hexagonal Ta6O13(TeO3)2 (P63/m), V_Te, at the chemical potential limit most favorable to the defect
functional: r2SCAN+rVV10 with HSE06 band edges
formation energy in the +2 charge state with the Fermi level at the valence band maximum: 0.28 eV
formation energy in the +1 charge state with the Fermi level at the valence band maximum: 2.27 eV
formation energy in the 0 charge state with the Fermi level at the valence band maximum: 3.55 eV
formation energy in the -1 charge state with the Fermi level at the valence band maximum: 5.45 eV
formation energy in the -2 charge state with the Fermi level at the valence band maximum: 7.02 eV
formation energy in the -3 charge state with the Fermi level at the valence band maximum: 9.37 eV

hexagonal Y2O2S (P-3m1), Zr_Y, at the chemical potential limit most favorable to the defect
functional: r2SCAN with HSE06 band edges
formation energy in the +1 charge state with the Fermi level at the valence band maximum: -2.68 eV
formation energy in the 0 charge state with the Fermi level at the valence band maximum: 0.82 eV
formation energy in the -1 charge state with the Fermi level at the valence band maximum: 4.94 eV

AgZnGaTe3 (Cm), Mg on Ga's site, in the growth that favours it most
functional: r2SCAN+rVV10 with HSE06 band edges
remark: further charges may be stable
formation energy in the -1 charge state with the Fermi level at the valence band maximum: 0.55 eV

monoclinic TlAlGeS3 (P21/m), As_Ge, at the chemical potential limit most favorable to the defect
functional: r2SCAN with HSE06 band edges
formation energy in the +1 charge state with the Fermi level at the valence band maximum: 0.68 eV
formation energy in the 0 charge state with the Fermi level at the valence band maximum: 1.54 eV
formation energy in the -1 charge state with the Fermi level at the valence band maximum: 1.76 eV